DFT results

According to PBE, HfTiC$_{2}$ (space group #59) (+2.25% equibiaxial strain in (010), other strain components zero) has a mean distance to the nearest neighbour of 2.251 Å, a shortest distance from C to its first shell of neighbours of 2.238 Å and a longest distance from C to its first shell of neighbours of 2.363 Å.
At the PBEsol level, SbGaNP (space group #6) (+1.5% uniaxial deformation along [001], cell otherwise fixed) shows a mean distance to the nearest neighbour of 2.128 Å, a shortest distance from N to its first shell of neighbours of 1.867 Å and a longest distance from N to its first shell of neighbours of 2.309 Å.